With WC, we obtain for cubic Hf3MgN (Pm-3m) a VRH Poisson's ratio of 0.294, a polycrystalline longitudinal elastic wave velocity vl of 4.704 km/s, a polycrystalline transverse sound velocity of 2.540 km/s and an elastic-constant Debye temperature TD of 325.5 K.